DFT results

| crystal | case | functional | remark | result |
|---|---|---|---|---|
| the reaction Mo(N(CH3)2)4* → Mo(CH3NCH2)(N(CH3)2)3* + H* on Mo(110) precovered with 4.6 NH per nm² | 1.75 nm² cell | RPBE//rev-vdW-DF2 | - | energy of the transition state relative to the gas-phase reactant 0.93 eV; energy of the transition state less that on the clean surface, both relative to the gas 1.19 eV |
| reaction Ru(tmm)(CO)3* → Ru(CO)3* + tmm* on Ru(0001) precovered with 10.1 H per nm² | 1.59 nm² cell, tmm: trimethylenemethane | r2SCAN+rVV10//rev-vdW-DF2 | the same calculation in rev-vdW-DF2 missed its lab check on clean surfaces' barriers; the search may have missed a lower arrangement of the layer; DFT didn't follow the whole path | energy of the transition state relative to the gas-phase reactant -2.81 eV |
| the reaction Rh(C2H4)2(acac)* → Rh(C2H4)2* + acac* on Rh(111) | acac: acetylacetonate | RPBE//rev-vdW-DF2 | it probably has a faster way to split | energy of the transition state relative to the gas-phase reactant 0.85 eV |